Computed values

crystal	space group	case	functional	remark	E_vac − E_F [eV]
(100)-oriented tetragonal MgIrGe surface	P4/nmm	12.2 Å film	PBEsol	-	4.33
(100)-oriented orthorhombic BaCoSi2 surface	Pmmn	5.8 Å film	LDA	-	2.90
NaReF6	Fm-3m	(001) surface, 8.4 Å film	r2SCAN	-	6.28
(100)-oriented tetragonal Ru2CuO6 surface	P42/mnm	6.7 Å film	PBEsol	-	6.18
(100)-oriented tetragonal Fe3Al4 surface	I4/mmm	7.4 Å film	PBEsol	-	4.13
(111)-oriented cubic Nb2Ru6B surface	Fm-3m	18.2 Å film	HSE12	-	4.59
(010)-oriented orthorhombic Ta3W2Mo3 surface	Immm	9.0 Å film	PBEsol	-	4.70
Mn3Sb	-	(111) slab, about 9 Å thick	HSE06	doubtful	3.99
(10-10)-oriented hexagonal LaPdIn surface	P-62m	19.7 Å film	optPBE-vdW	-	3.06
Ni2SnSb	-	(010) film, about 10 Å thick (on the ordered crystal's own axes), with Au for the outermost Sn	LDA	-	4.85
(100)-oriented monoclinic RhIr2Te6 surface	C2/m	10.0 Å film	WC	-	4.75
(100)-oriented tetragonal KLaNb2O6 surface	I-42m	5.6 Å film	PBEsol	-	2.99
Ca3Zn2Si4	C2/m	(001) surface, 16.2 Å film	LDA	-	4.01
SrPdAl3	-	(100) slab, about 13 Å thick, with Mg for the outermost Al	HSE06	-	3.49
(110)-oriented tetragonal LaTa2Fe3 surface	P4/mmm	6.4 Å film	HISS	-	3.58
Mo2S2SeTe	-	substitutional As on the S site (site 2 of 2) in a sheet, 25% As	mTASK	doubtful	4.97